With HSE06, we obtain for the (110) surface of Ti2V2GaS8 [Imm2] (4.8 Å film) a maximum atom-resolved spin moment of 2.027 μ_B.